Calculated properties

Formula, Space group, Method, Remark, Average ε∞, Long-wavelength index of refraction (isotropic average)
HgMg3TeSe3, Amm2, r2SCAN, doubtful, 5.741, 2.396